Simulation summary

[PBEsol] Bi3SbSe3Te3, atomically thin sheet (remark: doubtful): EA = 4.89 eV
[PBE] zinc-blende GaSb (F-43m), (110) surface, 17.6 Å film: EA = 4.07 eV [measured: electron affinity = 4.06 eV (single crystal, (110) face, photoelectric threshold minus gap)]